DFT results

* substitutional Fe on an In site near the amorphous HfO2/amorphous In2O3 interface, d_int = 3.0 Å (in a-In2O3, from interface #1): HISS (remark: one site in one model; includes a wider rearrangement of the stack; involves a charge at which the stack's own anions bond to each other) (+3/+2) charge transition level above the VBM of amorphous In2O3 1.40 eV